triclinic MnGaAsF₁₂ (space group No. 1) / r2SCAN+U+rVV10 / formation energy: -2.4 eV/atom
cubic RhNiTa₆ (space group No. 200), (100) face, spin-paired calculation / r²SCAN / surface energy: 2.9 J/m2
triclinic PdRbCsGe₂ (space group No. 2), (101̄) face / GGA-PBEsol / surface energy: 0.3 J/m2
SrRhAsF (space group P4/nmm) / r²SCAN / formation energy: -2.2 eV/atom
monoclinic GaNbTiGe₃ (space group No. 5) / r²SCAN / computed band gap: 0.0 eV
tetragonal TaZr₂LiN₄ (space group No. 123) / r²SCAN / formation energy: -1.6 eV/atom
Nd2CuGa3 (space group P6/mmm), (0001) surface / r²SCAN / surface energy: 1.3 J/m2
MgCdZn2S4 (space group I-42m) / evGW0 from r2SCAN / least direct gap by evGW0: 3.88 eV